Calculated properties

Calculations on BeHg3S4 [I-42m] ((001) biaxial strain, ε = +1%) with PBEsol (remark: without LO-TO splitting) yield a top zone-centre optical mode of 497 cm-1.

Calculations on Li4CuNI2 [Immm] with rev-vdW-DF2 (remark: without LO-TO splitting) yield a top zone-centre optical mode of 625 cm-1.

With PBEsol, we obtain for Li3PSe4 (lithium tetraselenophosphate) [Pmn2_1] (remark: without LO-TO splitting) a top zone-centre optical mode of 444 cm-1.

Calculations on LuRuIrGa2 [I-4m2] with PET-OMat-S (machine-learned potential) (remark: without LO-TO splitting) yield a top zone-centre optical mode of 273 cm-1.

With HSE06, we obtain for Mn2CoZn [P4mm] (remark: without LO-TO splitting) a top zone-centre optical mode of 227 cm-1.

With PET-MAD-S 1.6 (machine-learned potential), we obtain for ordered Sr0.75Ca0.25O [Cmmm] (remark: without LO-TO splitting) a top zone-centre optical mode of 455 cm-1.

With PET-OMat-S (machine-learned potential), we obtain for NbVAu8 [Cmmm] (remark: without LO-TO splitting) a top zone-centre optical mode of 208 cm-1.

Calculations on Ca5OSe4 [I-4m2] with r²SCAN (remark: without LO-TO splitting) yield a top zone-centre optical mode of 326 cm-1.